{"formula": "amorphous SiO₂ surface at a coverage of 4.1 Si-CH₃ groups per nm²", "case": "C atom (in C4F5; bonded to F and 2 C) of reacted hexafluorobutadiene (split into C5H3F5 (with CH3 from the slab, with no bond to the surface) and F (on Si)), coverage 0.69 per nm²", "xc": "PBEsol ΔSCF on r2SCAN+rVV10 geometries", "remark": "its lab check passed, but had no case like this; one small patch, and a learned potential made the glass; other products may be lower", "binding energy Eb of the carbon 1s level with respect to the vacuum level of the surface without adsorbates (calibrated to one measured line) [eV]": 293.58}